Computed values

r2SCAN+rVV10 gives the reaction AsH2C(CH3)3(g) + Cl* → AsHC(CH3)3* + HCl(g) (exchange with a surface group; the molecule's H atom bonds to the surface group's Cl atom, and the rest of the molecule stays on the surface) at a surface Al atom on otherwise bare AlAs(110) (a neighbouring As bears H, 1.36 nm² cell) (remark: not checked against measurements) an adsorption energy before reaction (negative if bound) of -1.21 eV and a reaction energy (from the separated reactants to the separated products) of 1.29 eV.
ωB97M-V//r2SCAN+rVV10 predicts that the reaction O-H* + SiH3(NiPr2) → O-SiH3* + HNiPr2 (first ligand exchange) on GaAs(110) surface with every top-layer Ga capped by one OH and every top-layer As capped by one H (1.35 nm² cell) (remark: not checked against measurements) has an adsorption energy before reaction (negative if bound) of -0.70 eV, a reaction energy (from the separated reactants to the separated products) of -0.82 eV, a reaction energy (from the separated reactants to the adsorbed products, before desorption) of -1.34 eV and a desorption energy of the gaseous product of 0.52 eV.